the reaction Ru(Me-amd)2* → Ru(Me-amd)* + Me-amd* on Ru(10-15) (Me-amd: N,N'-dimethylacetamidinate) was studied in RPBE//rev-vdW-DF2 (remark: this method puts whole depositions too far uphill), where its ΔE$_{rxn}$ (species adsorbed separately) equals -0.79 eV.
The reaction O-[C3H9Si]* + Mo(NMe2)4 → O-Mo(NMe2)3* + [C3H9Si]NMe2 (Mo(NMe2)4 = tetrakis(dimethylamido)molybdenum) at a full inhibitor layer of (dimethylamino)trimethylsilane (bound by SiMe3(NMe2) + H* → SiC3H9* + C2H7N; 2.8 per nm²) on OH-terminated amorphous SiO$_{2}$ (4.1 OH nm⁻²) (1.45 nm² periodic slab model) was studied in ωB97M-V//r²SCAN+rVV10 (remark: not checked against measurements; its electronic state is in doubt; one patch of a glass that a learned potential made; the slab has a lower form), where its reaction energy from the separated reactants to the adsorbed products equals 0.93 eV.
the surface reaction BH$_{2}$OC(CH$_{3}$)(CHC(CH$_{3}$)(O))_ads → acac_ads + BH$_{2}$_ads on Rh(211) (acac: acetylacetonate) was studied in optB88-vdW//rev-vdW-DF2 (remark: not checked against measurements), where its ΔE$_{rxn}$ (species adsorbed separately) equals 0.07 eV.
Within HSE06-D3(BJ)//r²SCAN+rVV10, the reaction O-H* + Hf(NMe2)4 → O-Hf(NMe2)3* + HNMe2 (Hf(NMe2)4 = tetrakis(dimethylamido)hafnium) at a full inhibitor layer of 3-hexyne (bound by hexyne + H* → C6H11*; 2.7 per nm²), less one molecule per cell, on OH-terminated amorphous TiO$_{2}$ (4.1 OH nm⁻²) (1.46 nm² periodic slab model) (remark: not checked against measurements; one patch of a glass that a learned potential made) is found to have a reaction energy from the separated reactants to the adsorbed products of -2.54 eV.